Calculated properties

We ran PET-OMAD-S (machine-learned potential) on Ga3PBi2 (P3m1) and found that its energy of formation is 0.0 eV per atom. We ran LAK on TiMoGe4 (Cmmm) and found that its energy of formation is -0.1 eV per atom.